Computed values

| compound | symmetry | theory | result |
|---|---|---|---|
| PrPdSi | P21/c | r2SCAN | avg. Bader charge (Pr) 1.56 e; avg. Bader charge (Pd) -1.07 e; avg. Bader charge (Si) -0.50 e |
| ZrCuAl2 | P4/mmm | r2SCAN | avg. Bader charge (Zr) 1.07 e; avg. Bader charge (Cu) -0.95 e; avg. Bader charge (Al) -0.06 e |
| YIrCuGe2 | I-4m2 | r2SCAN | avg. Bader charge (Y) 1.75 e; avg. Bader charge (Ir) -1.17 e; avg. Bader charge (Cu) 0.00 e; avg. Bader charge (Ge) -0.29 e |
| CsKHg2Sb2 | P-3m1 | r2SCAN+rVV10 | avg. Bader charge (Cs) 0.74 e; avg. Bader charge (K) 0.79 e; avg. Bader charge (Hg) -0.29 e; avg. Bader charge (Sb) -0.47 e |
| Sc3AlN2 | P63/mmc | r2SCAN | avg. Bader charge (Sc) 1.68 e; avg. Bader charge (Al) -1.15 e; avg. Bader charge (N) -1.94 e |
| Rb2Cd2Te2Se | C2/m | r2SCAN+rVV10 | avg. Bader charge (Rb) 0.80 e; avg. Bader charge (Cd) 0.64 e; avg. Bader charge (Te) -0.88 e; avg. Bader charge (Se) -1.13 e |
| Zr4AgIn5 | P4/mmm | r2SCAN | avg. Bader charge (Zr) 0.87 e; avg. Bader charge (Ag) -0.31 e; avg. Bader charge (In) -0.64 e |
| PrVO3 | P21/c | r2SCAN+U | avg. Bader charge (Pr) 2.20 e; avg. Bader charge (V) 1.93 e; avg. Bader charge (O) -1.38 e |
| Rb2CuTaTe4 | Fddd | r2SCAN+rVV10 | avg. Bader charge (Rb) 0.81 e; avg. Bader charge (Cu) 0.14 e; avg. Bader charge (Ta) 1.42 e; avg. Bader charge (Te) -0.79 e |
| Sc4HfAg | P4/mmm | r2SCAN | avg. Bader charge (Sc) 0.78 e; avg. Bader charge (Hf) -1.50 e; avg. Bader charge (Ag) -1.62 e |
| C19H15F3N2 | P-1 | r2SCAN+rVV10 | avg. Bader charge (C) 0.14 e; avg. Bader charge (H) 0.06 e; avg. Bader charge (N) -0.77 e; avg. Bader charge (F) -0.68 e |
| La2Y4Sn3O2 | I4/mmm | r2SCAN | avg. Bader charge (La) 1.45 e; avg. Bader charge (Y) 1.63 e; avg. Bader charge (Sn) -2.14 e; avg. Bader charge (O) -1.51 e |